Simulation summary

r2SCAN meta-GGA gives Ag at the Mo/TaN coincidence phase boundary, (110) plane of Mo against the N-terminated (0001) plane of WC-type TaN (energetically preferred site, 1.05 nm² of interface per solute atom, 15:14 surface cells matched at 0.4°, mismatch strain of 1.4% and -0.7% taken up by TaN) (remark: an idealized interface, with no sites tried inside the TaN) a shortest Ag-Mo distance from the solute of 2.70 Å, a Bader charge of the Ag solute of -0.65 e and a Voronoi volume of the Ag solute of 16.6 Å³.